DFT results

compound; system; method; remark; bond-averaged H-Ni ICOHP for added H atoms with Ni coordination number 3 [eV]; mean hydrogen–nickel bond order (ICOBI) for added hydrogen bound to 3 Ni
initially bare Ni(100), after adsorbing 4.2 H per nm²; 0.96 nm² cell; r2SCAN+rVV10; "a rebuilt layer, which a real surface needn't reach; from a provisional projection"; -1.52; 0.21